## Sc2MnRh5B2 (P4/mbm), V substituting for Mn, 1 in 4
r²SCAN results
remark: not the ground state
substitution energy: 0.11 eV

## trigonal Ta₂WMoCo₈ (P3m1)
BEEF-vdW results
density of states within about 0.4 eV of the Fermi level: 1.464 states/eV per atom
spin polarisation near the Fermi level: -18.38 %
largest spin moment on one atom: 1.274 μB

## tetragonal Au₂Sn (I4/mmm), (110) facet, film 13.1 angstroms in thickness
r²SCAN results
calculated band gap: 0.00 eV

## delta-FeAl₃Si₂ (Pbcn), Ga-for-Al substitution (Ga_{Al}) (10-fold site), 1-in-12 replacement
rMS-RPBEl results
substitution energy: 0.19 eV

## Cd3ZnSe3Te (Cm), (010) surface, 10.7 Å film
Stillinger-Weber (force field) results
surface energy: 0.72 J/m2

## LaAgCu, thin (110)-oriented layer, approximately 8 Å thick, indexed in the ordered unit cell, with Y on the outermost La sites
r²SCAN results
density of states within about 0.2 eV of the Fermi level: 0.635 states/eV per atom

## V3W5 (Im-3m)
PBEsol results
energy of formation: -0.08 eV/atom

## Nb5Si2P (Fmmm), neutral P-on-Si antisite, 32-atom cell
HSE06 results
density of states within about 0.4 eV of the Fermi level: 0.439 states/eV per atom

## NiAu2Zn2, (001) film, about 11 Å thick (on the ordered crystal's own axes), with Cu for the outermost Zn
r²SCAN results
work function: 4.77 eV

## tetragonal BaGa₄Al₃ (P4/mmm)
PBEsol results
density of states within about 0.4 eV of the Fermi level: 0.289 states/eV per atom

## triclinic Au₃GeSb (P1̄), (010) facet, film 18.7 angstroms in thickness
HSE06 results
remark: doubtful: it includes the strain energy of another functional's geometry
surface energy: 0.38 J/m2

## In4HgTe3 (P2/c), Bi substituting for Te (site 2 of 3), 1 in 12
PBEsol results
substitution energy: 0.74 eV